According to DFT (r2SCAN), lead incorporated on the molybdenum sublattice (PbMo) (next to 8 Mo and 4 Ru) in Mo5Ru8Co (Cm, monoclinic) (1 in 15) has a lattice parameter along the a axis of 22.71 Å, a unit cell dimension b of 2.740 Å, a c lattice constant of 6.398 Å, an average bond length at the dopant site (12 nearest neighbors) of 2.833 Å and a lattice volume change on a per-atom basis of 1.029 %.